Compound	Space group	Method	Result
WTe3O12	P2	DFT-HSE06	theoretical least direct gap 3.58 eV; theoretical band gap with spin-orbit coupling 3.52 eV; theoretical least direct gap with spin-orbit coupling 3.58 eV
Ba2OsO5(OH)	Cm	DFT-r2SCAN	mean Bader basin volume (Ba) 23.1 Å³; mean Bader basin volume (Os) 9.5 Å³; mean Bader basin volume (O) 14.5 Å³; mean Bader basin volume (H) 2.5 Å³
caesium hydrogen sulfate (CsHSO4)	P2_1/c	DFT-r2SCAN	electrons per atom (filled shells, O 2p) 4.9; band centre from the valence band top (filled shells, O 2p) -2.71 eV
Sr2TaNb4O9	P4/mmm	DFT-r2SCAN	mean Bader charge (Sr) 1.66 e; mean Bader charge (Ta) 2.84 e; mean Bader charge (Nb) 1.50 e; mean Bader charge (O) -1.35 e
AlPaVO6	P312	DFT-r2SCAN	magnetisation 0.12 T
NbOIBrCl	C2	r2SCAN+rVV10	formation energy -1.6 eV per atom
Y4ZnGa3	P4/mmm	DFT-r2SCAN	interband ε2 (0.5 eV) 11; interband ε2 (0.75 eV) 7.2; interband ε2 (1 eV) 18; interband ε2 (1.25 eV) 31; interband ε2 (1.5 eV) 40; interband ε2 (2 eV) 28
Li3La2PuSe6	C2/m	r2SCAN+rVV10	sizes of spin moments (with spin-orbit coupling, Pu) 4.62 μB; net spin moment (with spin-orbit coupling) 4.85 μB per formula unit
MgCdZn2Se4	I-42m	r2SCAN+rVV10 shifted to the HSE06 gap	theoretical onset above band gap 0.04 eV; onset of direct absorption at 10 per μm 3.68 eV; direct absorption at 589 nm 0.00 per μm; efficiency of an ideal solar cell 0.5 μm thick by direct absorption 12.7 %
SrRhCuIn	R3m	DFT-r2SCAN	interband ε2 (0.5 eV) 27; interband ε2 (0.75 eV) 17; interband ε2 (1 eV) 11; interband ε2 (1.25 eV) 12; interband ε2 (1.5 eV) 11; interband ε2 (2 eV) 9.3
HfTeS4	C2/m	DFT-HSE06	theoretical band gap 1.4 eV
V3S5	P1	DFT-r2SCAN	net magnetic moment 0.0 μB per atom
La8P3Se4F	R-3m	r2SCAN+rVV10	formation energy -2.2 eV per atom
SrCu2Zn10	Fmmm	DFT-r2SCAN	permittivity at 633 nm (ε1) -17; permittivity at 633 nm (ε2) 25
ZnSiF6·6H2O	R-3	r2SCAN + spin-orbit coupling	valence spin splitting 0.00 meV; valence spin splitting coefficient α 0.00 eV Å; conduction spin splitting 0.00 meV; conduction spin splitting coefficient α 0.00 eV Å
Cs2Cu3MnF12	R-3m	r2SCAN+U	nearest neighbours (Mn–F) 1.82 Å; nearest neighbours (Cu–F) 1.91 Å; nearest neighbours (Cs–F) 3.06 Å